First-principles data

Within r2SCAN+rVV10, Rb$_3$S$_4$Sb (#62) is found to have a bulk elastic modulus of 18 GPa.
Within r²SCAN, RbLiMgS2 (I-4m2) is found to have a bulk-to-shear modulus ratio of 1.71, a longitudinal elastic wave velocity (v$_l$) of 4.43 km s⁻¹, a speed of sound (transverse waves) of 2.54 km s⁻¹, an average sound speed v$_{avg}$ of 2.82 km s⁻¹, a Debye temperature (Θ$_D$) of 294 K and a minimum lattice contribution to the thermal conductivity of 0.65 W m-1 K-1.
As$_2$SiSr (#15) was studied in r2SCAN+rVV10, where its CBM effective mass equals 0.42 mₑ.
Dy$_2$Sb$_5$ (#11) was studied in r2SCAN+rVV10, where its orbital-resolved DOS at E$_F$ for Dy 5d (eV⁻¹ per Dy atom) equals 0.15, its orbital-resolved DOS at E$_F$ for Sb 5s (eV⁻¹ per Sb atom) equals 0.026 and its orbital-resolved DOS at E$_F$ for Sb 5p (eV⁻¹ per Sb atom) equals 0.20.
Within r²SCAN, Ba$_2$Ge$_3$NiPt$_4$ (#115) is found to have a magnitude of the Ni spin magnetic moment with spin-orbit coupling of 0.78 μB.
LaPt$_2$Sn (#194) was studied in r²SCAN, where its orbital-resolved DOS at E$_F$ for La 5d (eV⁻¹ per La atom) equals 0.52, its orbital-resolved DOS at E$_F$ for La 4f (eV⁻¹ per La atom) equals 0.072, its orbital-resolved DOS at E$_F$ for Pt 5d (eV⁻¹ per Pt atom) equals 0.20, its orbital-resolved DOS at E$_F$ for Sn 5s (eV⁻¹ per Sn atom) equals 0.037 and its orbital-resolved DOS at E$_F$ for Sn 5p (eV⁻¹ per Sn atom) equals 0.63.
AgSe$_3$TlU (#63) was studied in r2SCAN+rVV10, where its V/N equals 26.8 Å3/atom.
Within r²SCAN, Ba$_7$Nb$_4$O$_{21}$Ta$_2$ (#166) is found to have a bulk modulus of 135 GPa.
Cl$_2$O$_3$SiSr$_2$ (#87) was studied in r²SCAN, where its stiffness matrix element C$_{11}$ equals 126 GPa, its stiffness matrix element C$_{12}$ equals 47.5 GPa, its stiffness matrix element C$_{13}$ equals 31.9 GPa, its stiffness matrix element C$_{33}$ equals 96.8 GPa, its stiffness matrix element C$_{44}$ equals 17.6 GPa and its stiffness matrix element C$_{66}$ equals 23.7 GPa.
Within r2SCAN+rVV10, C$_{11}$H$_{11}$NOS$_2$ (#2) is found to have a stiffness matrix element C$_{45}$ of -0.8 GPa, a stiffness matrix element C$_{46}$ of -2.3 GPa and a stiffness matrix element C$_{56}$ of 1.8 GPa.
Within r²SCAN, AsCuOSe (#4) is found to have an avg. Bader vol. (Cu) of 14.1 Å^3, an avg. Bader vol. (As) of 18.2 Å^3, an avg. Bader vol. (O) of 15.4 Å^3 and an avg. Bader vol. (Se) of 26.8 Å^3.
AuNi$_2$Pt (#47) was studied in r²SCAN, where its reflectivity (450 nm) equals 58 %, its reflectivity (550 nm) equals 64 %, its reflectivity (633 nm) equals 69 % and its reflectivity (650 nm) equals 69 %.